DFT results

| Crystal | Case | Method | Calculated band gap [eV] |
|---|---|---|---|
| Mg1 Sr1 Zn1 | (001)-oriented film, about 8 Å thick (on the ordered crystal's own axes), with Ca for the outermost Sr | hybrid DFT (HSE06) | 0.00 |